{"compound": "loss of one O atom from adsorbed MoO2F2 to the Mo(110) surface, leaving MoOF2* and O*, at a NH precoverage of 10.7 per nm²", "system": "1.12 nm² cell", "method": "rev-vdW-DF2", "remark": "this method missed its lab check on clean surfaces' barriers; the barrier may be too high, as the path starts above the reactants' lowest state; the saddle has no imaginary mode on a rigid slab; the layer rearranges into a higher form than its reference, and a lower one may exist; the saddle is mainly another motion than the bond's breaking", "energy of the activated complex relative to the reactant in the gas phase [eV]": -1.99}
{"compound": "reaction Ru(C2H5)Cp(CO)2* → Ru(C2H5)Cp(CO)* + CO* on Ru(10-15) precovered with 4.1 C2H5 per nm²", "system": "1.69 nm² cell", "method": "rev-vdW-DF2", "remark": "this method missed its lab check on clean surfaces' barriers; any barrier to entering the layer is left out", "energy of the activated complex relative to the reactant in the gas phase [eV]": -1.78}